First-principles data

Task: estimate the r2SCAN result for Cu2 S5 Sr2 U1 [C2/m, monoclinic].
Answer: largest on-site spin moment 2.122 μ_B

Task: estimate the HSE06 result for Ba1 Ca1 Fe1 O6 Sr1 [P42/mmc, tetragonal].
Answer: largest on-site spin moment 2.630 μ_B

Q: What does LDA+U give for O5 Sr1 V2 [Pmmn, orthorhombic]?
A: The largest on-site spin moment is 0.986 μ_B.

Q: What does HSE06 give for Ba2 Mn1 O8 P2 [C2/m, monoclinic] (biaxially strained by -0.8% in the (001) plane)?
A: The largest on-site spin moment is 4.341 μ_B, the energy relative to the unstrained structure is 0.978 meV per atom and the mean in-plane normal stress in the tension-positive convention is -1.203 GPa.

Q: What does AM05 give for MgMn2Hg2Te5 [Cm] (spins ferromagnetic)?
A: The largest on-site spin moment is 4.639 μ_B.

Task: estimate the r2SCAN result for FePd3B4 [Pmm2] (spins parallel).
Answer: largest on-site spin moment 2.202 μ_B

Task: estimate the PBEsol+SOC result for Br1 Cs2 F6 Fe1 [I4/mmm, tetragonal] (ferromagnetic order).
Answer: largest on-site spin moment 4.068 μ_B and largest orbital moment magnitude on any atom 0.014 μ_B

Task: estimate the HSE06 result for Fe1 Lu1 N1 O1 [P4/mmm, tetragonal] (spiral order, spins rotating in 90° steps).
Answer: largest on-site spin moment 3.442 μ_B

Q: What does v2-sregTM give for Cl1 Cr1 S1 [Pmmn, orthorhombic]?
A: The largest on-site spin moment is 2.917 μ_B.

Task: estimate the BEEF-vdW result for BaRhBiO6 [P-31c].
Answer: largest on-site spin moment 1.003 μ_B

Q: What does PBEsol give for Fe1 I1 K1 O6 [P312, trigonal] (P = 5 GPa)?
A: The largest on-site spin moment is 1.676 μ_B.

Task: estimate the PBEsol result for Al1 Cu1 F6 [R-3, rhombohedral].
Answer: largest on-site spin moment 1.097 μ_B